MoO$_2$Br$_2$/H$_2$ process for Mo, MoO$_2$Br$_2$(g) + 3 H$_2$(g) → Mo(s) + 2 HBr(g) + 2 H$_2$O(g) by CCSD(T) with measured sublimation enthalpies → reaction enthalpy ΔH at T = 298 K -0.51 eV
reaction Rh(CH2CHCH2)(CO)2(g) + 17/2 O3(g) → Rh(s) + 3 CO2(g) + 2 CO(g) + 17/2 O2(g) + 5/2 H2O(g) by ωB97M(2) with measured sublimation enthalpies (remark: the same calculation in ωB97M-V missed its lab check) → reaction enthalpy ΔH at T = 298 K -33.93 eV
reaction Ru(PhEt)(chd)(g) + 8 O2(g) → Ru(s) + C6H6(g) + 8 CO2(g) + 6 H2(g), PhEt: ethylbenzene, chd: 1,3-cyclohexadiene by ωB97M-V with measured sublimation enthalpies (remark: this method missed its lab check) → reaction enthalpy ΔH at T = 298 K -33.32 eV
reaction Ir(MeCp)(chd)(g) + 9/4 (CH3)3CNH2(g) → Ir(s) + 75/8 C2H4(g) + 9/4 HCN(g), chd: 1,3-cyclohexadiene by ωB97M(2) with measured sublimation enthalpies (remark: the same calculation in ωB97M-V missed its lab check) → reaction enthalpy ΔH at T = 298 K 9.95 eV